At the DFT (LDA) level, tetragonal WMn<sub>2</sub>Al (P4/mmm) (remark: doubtful) shows a volume of 12 Å³/atom.
According to optPBE-vdW, trigonal Ga<sub>4</sub>Al<sub>4</sub>Sb<sub>5</sub>As<sub>3</sub> (P3m1) (-0.75% biaxial strain in the (11-20) plane) has a volume of 28 Å³/atom.
According to r2SCAN-L, CrB-type NbB has a density of states within about 0.2 eV of the Fermi level of 0.245 states/eV per atom and a mean Fermi velocity of 5.756 10⁵ m/s.
At the DFT (r2SCAN) level, tetragonal Co<sub>3</sub>P (I-4) (remark: doubtful) shows a formation energy of -0.3 eV/atom.